First-principles data

rev-vdW-DF2 predicts that the HI adsorbate on Mo(110) (remark: this method missed its lab check on binding energies; some starts fell apart, so it may be short-lived) has a harmonic Gibbs free energy of adsorption at 10 Pa and 200 °C of 0.18 eV, a harmonic Gibbs free energy of adsorption at 10 Pa and 300 °C of 0.40 eV and a harmonic Gibbs free energy of adsorption at 10 Pa and 400 °C of 0.63 eV.
r2SCAN+rVV10//rev-vdW-DF2 predicts that the CH3CH2NHCH3 adsorbate on Ru(10-15) (remark: the same calculation in rev-vdW-DF2 missed its lab check on binding energies) has a harmonic Gibbs free energy of adsorption at 10 Pa and 200 °C of -0.75 eV, a harmonic Gibbs free energy of adsorption at 10 Pa and 300 °C of -0.49 eV and a harmonic Gibbs free energy of adsorption at 10 Pa and 400 °C of -0.23 eV.